DFT results

We ran RPBE//r2SCAN+rVV10 on the reaction O-H* + O-SiMe2(NMe2)* → (O)2SiMe2* + HNMe2 (later ligand exchange; following O-H* + SiMe2(NMe2)2 → O-SiMe2(NMe2)* + HNMe2; the grafted Si is bonded to one O of the surface) on amorphous SiO2 surface with an OH density of 4.1 nm⁻² (slab model with a 1.45 nm² lateral cell) (remark: r2SCAN+rVV10 missed its lab check on barriers; a lower path may exist; one patch of a glass that a learned potential made) and found that its barrier height is 0.87 eV and its energy barrier of the reverse surface reaction, from adsorbed products is 1.14 eV.
We ran HSE06-D3(BJ)//r2SCAN+rVV10 on the reaction Si-H* + aniline → Si-NHPh* + H2 on (NH2 + H)/Si(100)-(2×1) (1 NH2 and 1 H per dimer, all NH2 on the same side of the row) (1.18 nm² of surface per supercell) (remark: r2SCAN+rVV10 missed its lab check on barriers) and found that its energy barrier with respect to the adsorbed state is 1.98 eV and its apparent barrier (transition state vs. separated reactants) is 1.24 eV.